Computed values

gaseous GaH2(NHMe), name: dihydrido(methylamido)gallium by binary-encounter-Bethe (BEB) theory on G0W0 levels//ωB97X-D3(BJ) (remark: not checked against measurements) -> total electron-impact ionization cross section at 10 eV 0.121 Å², total electron-impact ionization cross section at 12 eV 0.517 Å², total electron-impact ionization cross section at 15 eV 1.55 Å², total electron-impact ionization cross section at 20 eV 3.71 Å², total electron-impact ionization cross section at 30 eV 6.68 Å², total electron-impact ionization cross section at 50 eV 9.12 Å²
gaseous TiCl2Br, name: bromodichlorotitanium by binary-encounter-Bethe (BEB) theory on G0W0 levels//ωB97X-D3(BJ) (remark: not checked against measurements) -> total electron-impact ionization cross section at 10 eV 0.0117 Å², total electron-impact ionization cross section at 12 eV 0.231 Å², total electron-impact ionization cross section at 15 eV 2.38 Å², total electron-impact ionization cross section at 20 eV 6.05 Å², total electron-impact ionization cross section at 30 eV 10.5 Å², total electron-impact ionization cross section at 50 eV 13.8 Å²
gaseous AlMe(NCO), name: (isocyanato)(methyl)aluminium by binary-encounter-Bethe (BEB) theory on G0W0 levels//ωB97X-D3(BJ) (remark: not checked against measurements) -> total electron-impact ionization cross section at 10 eV 0.291 Å², total electron-impact ionization cross section at 12 eV 0.698 Å², total electron-impact ionization cross section at 15 eV 1.84 Å², total electron-impact ionization cross section at 20 eV 4.27 Å², total electron-impact ionization cross section at 30 eV 7.70 Å², total electron-impact ionization cross section at 50 eV 10.5 Å²
gaseous TeBr2, name: tellurium dibromide by binary-encounter-Bethe (BEB) theory on G0W0 levels//ωB97X-D3(BJ) (remark: not checked against measurements) -> total electron-impact ionization cross section at 10 eV 0.450 Å², total electron-impact ionization cross section at 12 eV 1.41 Å², total electron-impact ionization cross section at 15 eV 4.05 Å², total electron-impact ionization cross section at 20 eV 7.65 Å², total electron-impact ionization cross section at 30 eV 11.8 Å², total electron-impact ionization cross section at 50 eV 14.1 Å²
gaseous MoO2Et, name: ethyldioxomolybdenum by binary-encounter-Bethe (BEB) theory on G0W0 levels//ωB97X-D3(BJ) (remark: not checked against measurements) -> total electron-impact ionization cross section at 10 eV 0.123 Å², total electron-impact ionization cross section at 12 eV 0.567 Å², total electron-impact ionization cross section at 15 eV 1.97 Å², total electron-impact ionization cross section at 20 eV 4.90 Å², total electron-impact ionization cross section at 30 eV 9.15 Å², total electron-impact ionization cross section at 50 eV 12.8 Å²
gaseous AsMe2(NHtBu), name: (tert-butylamino)dimethylarsine by binary-encounter-Bethe (BEB) theory on Hartree-Fock orbitals with an ωB97M-V threshold (remark: not checked against measurements) -> total electron-impact ionization cross section at 10 eV 0.486 Å², total electron-impact ionization cross section at 12 eV 1.27 Å², total electron-impact ionization cross section at 15 eV 3.14 Å², total electron-impact ionization cross section at 20 eV 8.14 Å², total electron-impact ionization cross section at 30 eV 15.5 Å², total electron-impact ionization cross section at 50 eV 21.5 Å²
gaseous Fe(CO)3(PF3), name: tricarbonyl(trifluorophosphine)iron by binary-encounter-Bethe (BEB) theory on Hartree-Fock orbitals with an ωB97M-V threshold (remark: not checked against measurements; its ionization threshold is unsure; a ground state's spin is unsure) -> total electron-impact ionization cross section at 10 eV 0.394 Å², total electron-impact ionization cross section at 12 eV 0.832 Å², total electron-impact ionization cross section at 15 eV 1.43 Å², total electron-impact ionization cross section at 20 eV 2.88 Å², total electron-impact ionization cross section at 30 eV 7.31 Å², total electron-impact ionization cross section at 50 eV 12.3 Å²
gaseous ZnEtPh, name: ethyl(phenyl)zinc by binary-encounter-Bethe (BEB) theory on G0W0 levels//ωB97X-D3(BJ) (remark: not checked against measurements) -> total electron-impact ionization cross section at 10 eV 0.487 Å², total electron-impact ionization cross section at 12 eV 1.63 Å², total electron-impact ionization cross section at 15 eV 4.28 Å², total electron-impact ionization cross section at 20 eV 9.24 Å², total electron-impact ionization cross section at 30 eV 16.4 Å², total electron-impact ionization cross section at 50 eV 22.1 Å²
gaseous SeH(SMe), name: hydrido(methanethiolato)selenium by binary-encounter-Bethe (BEB) theory on Hartree-Fock orbitals with an ωB97M-V threshold (remark: not checked against measurements) -> total electron-impact ionization cross section at 10 eV 0.277 Å²
gaseous FeS, name: iron monosulfide by binary-encounter-Bethe (BEB) theory on Hartree-Fock orbitals with an ωB97M-V threshold (remark: not checked against measurements) -> total electron-impact ionization cross section at 10 eV 0.545 Å², total electron-impact ionization cross section at 12 eV 1.70 Å², total electron-impact ionization cross section at 15 eV 3.28 Å², total electron-impact ionization cross section at 20 eV 5.11 Å², total electron-impact ionization cross section at 30 eV 7.14 Å², total electron-impact ionization cross section at 50 eV 8.28 Å²
gaseous SbCl2(NiPr2), name: dichloro(diisopropylamido)antimony by binary-encounter-Bethe (BEB) theory on G0W0 levels//ωB97X-D3(BJ) (remark: not checked against measurements) -> total electron-impact ionization cross section at 10 eV 0.234 Å², total electron-impact ionization cross section at 12 eV 1.13 Å², total electron-impact ionization cross section at 15 eV 4.64 Å², total electron-impact ionization cross section at 20 eV 11.9 Å², total electron-impact ionization cross section at 30 eV 22.1 Å², total electron-impact ionization cross section at 50 eV 29.9 Å²
gaseous MoEtCl, name: chloro(ethyl)molybdenum by binary-encounter-Bethe (BEB) theory on G0W0 levels//ωB97X-D3(BJ) (remark: not checked against measurements) -> total electron-impact ionization cross section at 10 eV 0.594 Å², total electron-impact ionization cross section at 12 eV 1.75 Å², total electron-impact ionization cross section at 15 eV 4.08 Å², total electron-impact ionization cross section at 20 eV 7.76 Å², total electron-impact ionization cross section at 30 eV 12.5 Å², total electron-impact ionization cross section at 50 eV 15.8 Å²